DFT results

crystal; case; method; remark; harmonic Gibbs free energy of adsorption at 10 Pa and 200 °C [eV]; harmonic Gibbs free energy of adsorption at 10 Pa and 300 °C [eV]; harmonic Gibbs free energy of adsorption at 10 Pa and 400 °C [eV]
AlHCl2 adsorbed on Al-terminated NiAl(100); -; optB88-vdW//rev-vdW-DF2; the same calculation in rev-vdW-DF2 missed its lab check on binding energies; -1.34; -1.09; -0.83
Al(CH3)2Cp adsorbed on Al/Cu-terminated η2-CuAl(001) (axes b < c < a); -; optB88-vdW//rev-vdW-DF2; the same calculation in rev-vdW-DF2 missed its lab check on binding energies; -0.20; 0.09; 0.38
AlH2Cl adsorbed on Al-terminated D023-ZrAl3(110); -; optB88-vdW//rev-vdW-DF2; the same calculation in rev-vdW-DF2 missed its lab check on binding energies; -0.80; -0.54; -0.29
CH2CCHC(CH2)OH(ads) on the mixed Ni–Si termination of NiSi(010) (unit cell edges b < a < c); -; RPBE//rev-vdW-DF2; the same calculation in rev-vdW-DF2 missed its lab check on binding energies; -0.51; -0.19; 0.12
CH2CO on the (100) surface of rhodium; -; r2SCAN+rVV10//rev-vdW-DF2; the same calculation in rev-vdW-DF2 missed its lab check on binding energies; -1.24; -0.96; -0.68
cyclo-CH2CH2CH2CH2CHCH adsorbed on Ir(100); -; r2SCAN+rVV10//rev-vdW-DF2; the same calculation in rev-vdW-DF2 missed its lab check on binding energies; -0.84; -0.56; -0.29
Al(iPr-amd)(C2H5)2 adsorbed on Al/Cu-terminated θ-CuAl2(101); iPr-amd: N,N'-diisopropylacetamidinate; r2SCAN+rVV10//rev-vdW-DF2; the same calculation in rev-vdW-DF2 missed its lab check on binding energies; 0.47; 0.81; 1.14
CH3Cl adsorbed on Al-terminated Ni2Al3(10-11); -; optB88-vdW//rev-vdW-DF2; the same calculation in rev-vdW-DF2 missed its lab check on binding energies; 0.56; 0.77; 0.97